| crystal | space group | case | functional | result |
|---|---|---|---|---|
| Pt | Fm-3m | +3% strain along the [111] axis, no transverse cell relaxation | WC | resistivity times mean free path, ρλ (in the basal plane) 3.468 10⁻¹⁶ Ω m²; resistivity times mean free path, ρλ (along c) 3.918 10⁻¹⁶ Ω m² |
| Rh | P6$_3$/mmc | - | DFT-PBEsol | resistivity times mean free path, ρλ (in the basal plane) 4.292 10⁻¹⁶ Ω m²; resistivity times mean free path, ρλ (along c) 3.453 10⁻¹⁶ Ω m² |
| Y2TiNbGe2 | P-4m2 | on the lattice of Sc2TiNbGe2 | DFT-PBEsol | resistivity times mean free path, ρλ (in the basal plane) 13.17 10⁻¹⁶ Ω m²; resistivity times mean free path, ρλ (along c) 30.64 10⁻¹⁶ Ω m² |
| Ti$_2$CSn | R-3m | - | DFT-r2SCAN | resistivity times mean free path, ρλ (in the basal plane) 9.861 10⁻¹⁶ Ω m²; resistivity times mean free path, ρλ (along c) 19.92 10⁻¹⁶ Ω m² |
| CaMgRh$_2$Ge$_2$ | P-3m1 | - | DFT-PBEsol | resistivity times mean free path, ρλ (in the basal plane) 10.80 10⁻¹⁶ Ω m²; resistivity times mean free path, ρλ (along c) 19.40 10⁻¹⁶ Ω m²; Poisson's ratio (Hill average) 0.267; longitudinal speed of sound in a polycrystal 4.744 km/s; transverse speed of sound in a polycrystal 2.675 km/s; elastic Debye temperature 339.3 K |
| InGeTe$_2$ | R-3m | (0001)-plane biaxial strain: +3% | DFT-PBEsol | resistivity times mean free path, ρλ (in the basal plane) 16.34 10⁻¹⁶ Ω m²; resistivity times mean free path, ρλ (along c) 13.29 10⁻¹⁶ Ω m²; energy relative to the unstrained cell 8.680 meV/atom; mean in-plane stress, positive in tension 1.684 GPa |
| RuIr$_2$Cu | P4/mmm | - | DFT-r2SCAN | resistivity times mean free path, ρλ (in the basal plane) 4.929 10⁻¹⁶ Ω m²; resistivity times mean free path, ρλ (along c) 8.607 10⁻¹⁶ Ω m² |
| Rh$_3$Pd | I4/mmm | - | BEEF-vdW | resistivity times mean free path, ρλ (in the basal plane) 4.421 10⁻¹⁶ Ω m²; resistivity times mean free path, ρλ (along c) 6.079 10⁻¹⁶ Ω m² |
| ZrNb$_2$Al | P4/mmm | - | DFT-PBEsol | resistivity times mean free path, ρλ (in the basal plane) 9.758 10⁻¹⁶ Ω m²; resistivity times mean free path, ρλ (along c) 9.614 10⁻¹⁶ Ω m²; Poisson's ratio (Hill average) 0.303; longitudinal speed of sound in a polycrystal 5.532 km/s; transverse speed of sound in a polycrystal 2.940 km/s; elastic Debye temperature 372.8 K |
| TiPdIrAu | I-4m2 | - | DFT-r2SCAN | resistivity times mean free path, ρλ (in the basal plane) 18.13 10⁻¹⁶ Ω m²; resistivity times mean free path, ρλ (along c) 9.547 10⁻¹⁶ Ω m² |
| MoNiAl$_2$ | Fm-3m | (001)-plane biaxial strain: +3% | DFT-r2SCAN | resistivity times mean free path, ρλ (in the basal plane) 7.195 10⁻¹⁶ Ω m²; resistivity times mean free path, ρλ (along c) 7.689 10⁻¹⁶ Ω m²; mean in-plane stress, positive in tension 6.299 GPa |
| PdNiIn2 | P4/mmm | - | DFT-r2SCAN | resistivity times mean free path, ρλ (in the basal plane) 8.577 10⁻¹⁶ Ω m²; resistivity times mean free path, ρλ (along c) 9.787 10⁻¹⁶ Ω m² |
| tetragonal Ga2InZr | I-4m2, tetragonal | using the ZrInAl2 cell parameters | DFT-PBEsol | resistivity times mean free path, ρλ (in the basal plane) 15.78 10⁻¹⁶ Ω m²; resistivity times mean free path, ρλ (along c) 17.19 10⁻¹⁶ Ω m² |
| CaF2-type CoSi$_2$ | - | ε$_{biax}$ = +2% in the (111) plane, all other strains zero | r2SCAN+rVV10 | resistivity times mean free path, ρλ (in the basal plane) 9.549 10⁻¹⁶ Ω m²; resistivity times mean free path, ρλ (along c) 9.477 10⁻¹⁶ Ω m²; energy relative to the unstrained cell 14.03 meV/atom; mean in-plane stress, positive in tension 8.598 GPa |
| YZrN2 | P4/mmm | - | DFT-r2SCAN | resistivity times mean free path, ρλ (in the basal plane) 12.16 10⁻¹⁶ Ω m²; resistivity times mean free path, ρλ (along c) 12.61 10⁻¹⁶ Ω m² |
| ordered Ti$_{0.5}$Hf$_{0.5}$Ir | P4/mmm | same cell size and shape as ScHfIr$_2$ | DFT-r2SCAN | resistivity times mean free path, ρλ (in the basal plane) 14.53 10⁻¹⁶ Ω m²; resistivity times mean free path, ρλ (along c) 9.551 10⁻¹⁶ Ω m² |
| AuAl | P6$_3$/mmc | same cell size and shape as AuSn | DFT-r2SCAN | resistivity times mean free path, ρλ (in the basal plane) 9.868 10⁻¹⁶ Ω m²; resistivity times mean free path, ρλ (along c) 9.364 10⁻¹⁶ Ω m² |
| WTiPd$_4$ | P4/mmm | - | DFT-PBEsol | resistivity times mean free path, ρλ (in the basal plane) 6.756 10⁻¹⁶ Ω m²; resistivity times mean free path, ρλ (along c) 18.85 10⁻¹⁶ Ω m²; Poisson's ratio (Hill average) 0.327; longitudinal speed of sound in a polycrystal 5.091 km/s; transverse speed of sound in a polycrystal 2.582 km/s; elastic Debye temperature 351.3 K |
| Ti$_2$VPt | P4/mmm | same cell size and shape as Hf$_2$VPt | DFT-PBEsol | resistivity times mean free path, ρλ (in the basal plane) 7.304 10⁻¹⁶ Ω m²; resistivity times mean free path, ρλ (along c) 13.46 10⁻¹⁶ Ω m² |
| Au2CuAl | P4/mmm | - | DFT-r2SCAN | resistivity times mean free path, ρλ (in the basal plane) 8.694 10⁻¹⁶ Ω m²; resistivity times mean free path, ρλ (along c) 9.243 10⁻¹⁶ Ω m² |
| MoZn$_3$ | P4/mmm | - | DFT-PBEsol | resistivity times mean free path, ρλ (in the basal plane) 8.033 10⁻¹⁶ Ω m²; resistivity times mean free path, ρλ (along c) 11.00 10⁻¹⁶ Ω m² |
| hcp Hf | P6$_3$/mmc | - | DFT-r2SCAN | resistivity times mean free path, ρλ (in the basal plane) 15.14 10⁻¹⁶ Ω m²; resistivity times mean free path, ρλ (along c) 12.36 10⁻¹⁶ Ω m² |
| LaCuZn$_2$ | R3m | same cell size and shape as LaPtZn$_2$ | DFT-PBEsol | resistivity times mean free path, ρλ (in the basal plane) 12.84 10⁻¹⁶ Ω m²; resistivity times mean free path, ρλ (along c) 22.71 10⁻¹⁶ Ω m² |
| Ba$_2$ZnSi | R3m | same cell size and shape as Ba$_2$AuSi | DFT-PBEsol | resistivity times mean free path, ρλ (in the basal plane) 29.05 10⁻¹⁶ Ω m²; resistivity times mean free path, ρλ (along c) 46.19 10⁻¹⁶ Ω m² |
| Pd3AgCu2 | P-3m1 | - | DFT-PBEsol | resistivity times mean free path, ρλ (in the basal plane) 7.181 10⁻¹⁶ Ω m²; resistivity times mean free path, ρλ (along c) 13.01 10⁻¹⁶ Ω m²; Poisson's ratio (Hill average) 0.344; longitudinal speed of sound in a polycrystal 4.832 km/s; transverse speed of sound in a polycrystal 2.355 km/s; elastic Debye temperature 327.6 K |
| HfTi2 | P-6m2 | - | DFT-PBEsol | resistivity times mean free path, ρλ (in the basal plane) 11.76 10⁻¹⁶ Ω m²; resistivity times mean free path, ρλ (along c) 11.89 10⁻¹⁶ Ω m² |
| YAgSi | P6$_3$mc | - | DFT-PBEsol | resistivity times mean free path, ρλ (in the basal plane) 52.75 10⁻¹⁶ Ω m²; resistivity times mean free path, ρλ (along c) 110.1 10⁻¹⁶ Ω m²; Poisson's ratio (Hill average) 0.257; longitudinal speed of sound in a polycrystal 5.241 km/s; transverse speed of sound in a polycrystal 2.997 km/s; elastic Debye temperature 366.7 K |
| TiRhSi | P6$_3$/mmc | - | DFT-PBEsol | resistivity times mean free path, ρλ (in the basal plane) 14.38 10⁻¹⁶ Ω m²; resistivity times mean free path, ρλ (along c) 4.154 10⁻¹⁶ Ω m²; Poisson's ratio (Hill average) 0.357; longitudinal speed of sound in a polycrystal 6.348 km/s; transverse speed of sound in a polycrystal 2.992 km/s; elastic Debye temperature 418.7 K |
| Sc$_2$HfGa | P4/mmm | - | SG4 | resistivity times mean free path, ρλ (in the basal plane) 10.91 10⁻¹⁶ Ω m²; resistivity times mean free path, ρλ (along c) 19.63 10⁻¹⁶ Ω m² |
| Sc$_2$AuIn | P4/mmm | - | DFT-PBEsol | resistivity times mean free path, ρλ (in the basal plane) 16.28 10⁻¹⁶ Ω m²; resistivity times mean free path, ρλ (along c) 10.98 10⁻¹⁶ Ω m²; Poisson's ratio (Hill average) 0.316; longitudinal speed of sound in a polycrystal 4.176 km/s; transverse speed of sound in a polycrystal 2.166 km/s; elastic Debye temperature 264.6 K |
| ZrNbCN | P4/mmm | - | DFT-r2SCAN | resistivity times mean free path, ρλ (in the basal plane) 7.758 10⁻¹⁶ Ω m²; resistivity times mean free path, ρλ (along c) 7.396 10⁻¹⁶ Ω m² |
| AuAgCu | I4mm | - | AM05 | resistivity times mean free path, ρλ (in the basal plane) 7.828 10⁻¹⁶ Ω m²; resistivity times mean free path, ρλ (along c) 9.189 10⁻¹⁶ Ω m² |